DFT results

Calculations on Ca2Cu2Cl (No. 194) with r²SCAN+rVV10 yield an atomic volume of 22 Å3/atom. Calculations on PbGaI5 (No. 85) with r²SCAN+rVV10 yield a hole effective mass in the heaviest direction of 3.71 m₀, a splitting between the top two valence bands at the VBM of 0.00 eV, a minimum energy separation to the next conduction band for states near the CBM of 0.00 eV, a smallest separation ΔE_min to the next band for near-edge hole states of 0.00 eV and a limited electron DOS mass of 2.48 m₀. With DFT (r2SCAN), we obtain for K2PbO3 (Cmc21) a density ρ of 4.98 g cm⁻³, a signed distance to the hull of all other phases (positive above) of 29 meV atom⁻¹ and an energy of cohesion of 3.55 eV per atom. Calculations on LiAsF6 (R-3) with r²SCAN, of the electrons alone, at long wavelengths yield an index of refraction of 1.411 and a birefringence of 0.000. Calculations on tetragonal double perovskite Sr2GaSbO6 with DFT (r2SCAN) yield an atomic volume of 12 Å3/atom. With r²SCAN+rVV10, we obtain for CuSeCl (No. 12) a formation energy per atom of -0.4 eV per atom. Calculations on (H3O)LiSeO4 (Cc) with DFT (r2SCAN) yield an atomic volume of 12 Å3/atom. With DFT (r2SCAN), we obtain for hexagonal YGaO3 (No. 185) an electronic part of the relative permittivity at the r²SCAN level of 3.90.